Computed values

GeSi$_2$C$_2$Sn (P3m1, No. 156)
functional: PBEsol
bulk modulus K: 119 GPa

HgPbSn$_2$Te$_4$ (P2/m, No. 10)
functional: PBEsol
bulk modulus K: 47 GPa

Zr2VSe3Te3 (P3m1)
functional: rVV10
bulk modulus K: 32 GPa

TiNb$_2$Pt (P4$_2$/mmc, No. 131)
functional: PET-OMat-S (machine-learned potential)
bulk modulus K: 181 GPa

SrHfPtAs$_2$ (I$\bar{4}$m2, No. 119)
functional: PBEsol
bulk modulus K: 73 GPa

Ta2GaC (R3m)
functional: PET-MAD-S 1.6 (machine-learned potential)
bulk modulus K: 170 GPa

HgSb2Se2Cl2 (C2/m)
functional: PET-OMAD-S+D3(BJ) (machine-learned potential)
bulk modulus K: 31 GPa

Al$_4$AsSe$_3$ (I4/mmm, No. 139)
functional: SevenNet-0 (machine-learned potential)
bulk modulus K: 77 GPa